Calculated properties

Formula; Space group; System; Functional; Remark; Result
GaIn3P3Sb (010) surface; Amm2, no. 38; 12.5 Å slab; DFT (r2SCAN); -; surface energy 0.76 J/m²
langasite Ba3Fe3Si2TaO14; -; neutral tantalum-on-iron antisite (TaFe), 46-atom simulation cell; DD-r2SCANH; not the ground state; "theoretical widest gap near the Fermi level 1.977 eV; theoretical gap between filled and empty levels 1.167 eV; net spin moment of the cell 23 μB; largest spin moment on one atom 4.071 μB"
Nb7TaAs3P5; C2, no. 5; neutral vacancy on the phosphorus sublattice (VP) (site 3 of 3), 32 atoms per supercell, pure elements as reference; hybrid DFT (HSE06); doubtful: it includes the strain energy of another functional's geometry; formation energy 4.99 eV
ScTeS; Cmcm, no. 63; iodine replacing tellurium (ITe), 1 out of 12; DFT (r2SCAN); -; substitution energy -0.12 eV
SnAu2Ba; R-3m, no. 166; cadmium replacing gold (CdAu), 1 out of 16; hybrid DFT (HSE06); -; substitution energy 0.41 eV
Ga5Al3AsSb7; Pmm2; Sn substituting for Al (site 2 of 3), 1 in 6; PET-MAD-S 1.6+D3(BJ) (machine-learned potential); -; substitution energy 0.64 eV
wurtzite-stannite Cu2MgSiSe4; -; platinum replacing silicon (PtSi), 1 out of 4; hybrid DFT (HSE06); -; "theoretical widest gap near the Fermi level 0.963 eV; theoretical gap between filled and empty levels 0.607 eV"
PdTiSi; Pnma, no. 62; molybdenum replacing titanium (MoTi), 25% Mo-doped; hybrid DFT (HSE06); -; theoretical gap between filled and empty levels 0.000 eV